DFT results

crystal  case  functional  remark  oxygen-17 quadrupolar coupling C_Q [MHz]
amorphous InGaZnO4 of low density (5.24 g/cm³)  O atom (bonded to 1 In, 1 Ga and 2 Zn at 1.88 to 2.29 Å), defect-free, quenched sample 1  r²SCAN with semicore states  such values missed their lab check; a learned potential made the glass  1.87